Computed values

1. orthorhombic-I ZrO2(011) surface: r2SCAN surface energy 1.57 J/m²; vs measured: ZrO2 (amorphous): mean surface energy = 0.5 J/m² (surface in air, drop solution calorimetry)
2. CrTh2N4 (chromium thorium nitride) [I4/mmm, tetragonal], (103) surface plane, non-spin-polarized: PBEsol surface energy 1.64 J/m²
3. Zr3Co3GaSi2 (zirconium cobalt gallium silicide) [P-62m, hexagonal], (21-31) surface plane: r2SCAN surface energy 2.26 J/m²
4. Zr4CrCo3As4 (zirconium chromium cobalt arsenide) [Pm, monoclinic], (101) surface plane: PBEsol surface energy 2.02 J/m²
5. Ni4Si3B(111) surface [Pm, monoclinic], non-spin-polarized: r2SCAN surface energy 1.67 J/m²
6. AsF5(310) surface [I4/m, tetragonal]: r2SCAN+rVV10 surface energy 0.14 J/m²
7. Cs6O4N10(11-20) surface [R-3c, rhombohedral]: r2SCAN+rVV10 (remark: perhaps lowered by a distortion) surface energy 0.19 J/m²
8. Cs2CdGe4 (cesium cadmium germanide) [Fddd, orthorhombic], (023) surface plane: r2SCAN surface energy 0.15 J/m²
9. Sn5Ru9ReTa3Lu2(101) surface [I-4m2, tetragonal]: r2SCAN surface energy 2.24 J/m²
10. Cs5CBr4 [P-1], (10-1) surface: r2SCAN surface energy 0.16 J/m²
11. intermetallic Au2AgPb(311) surface [Fm-3m, cubic]: r2SCAN+rVV10 (remark: perhaps lowered by a distortion) surface energy 0.92 J/m²
12. intermetallic CoIr(10-10) surface [P6_3/mmc, hexagonal]: r2SCAN surface energy 2.35 J/m²